MoCrC in No. 156 by LDA -> electronic density of states near the Fermi level (within about 0.2 eV) 0.640 states/eV per atom, mean Fermi velocity ⟨vF⟩ 4.341 10⁵ m/s
CdZn3S2Te2 in P3m1, (11-20) surface, 4.1 Å film by HSE06 -> EA 2.9 eV
Y6As3TeS2 in No. 12, neutral V_As (site 1 of 2), 36-atom cell, from the pure elements by SOGGA (remark: doubtful: it includes the strain energy of another functional's geometry) -> defect formation energy 3.8 eV
TiV2NiSi2 in R-3m by GGA-PBEsol -> incompressibility 144 GPa
Cs2SrCdCl6 in No. 225, neutral Sr_i, 30-atom cell, from the pure elements by r2SCAN+D4 -> defect formation energy 2.3 eV
Fe5Ir4 in I4/mmm, (110) surface, 11.0 Å film by PBEsol+DMFT -> largest lasting magnetic moment of any d shell in the paramagnetic regime 2.574 μB, maximum short-time (τ = 0) d-shell moment 2.807 μB
Ca2IrPtN2 in Pmmm by mBEEF -> electronic density of states near the Fermi level (within about 0.4 eV) 0.307 states/eV per atom
SrCa2Zn2, (100) surface slab, about 9 Å thick (on the ordered crystal's own axes), with Li for the outermost Ca by HSE06 -> electronic density of states near the Fermi level (within about 0.2 eV) 0.556 states/eV per atom
Ga5NPAs3 in Cm by HSEsol -> computed direct gap Eg,dir 0.549 eV
TiCrIr6 in No. 123, neutral V_Cr, 32-atom cell by TM -> electronic density of states near the Fermi level (within about 0.4 eV) 0.831 states/eV per atom, spin polarization P close to the Fermi level 12.50 %, total spin magnetic moment of the cell 1.434 μB, largest local spin magnetic moment μ_spin 1.096 μB
Ba4Ca8Al3Pb in No. 8 by PET-OMat-S (machine-learned potential) -> incompressibility 20 GPa
HfNbCSn in P63mc, (11-20) surface, 8.1 Å film by HSE06 -> computed E_gap 0.0 eV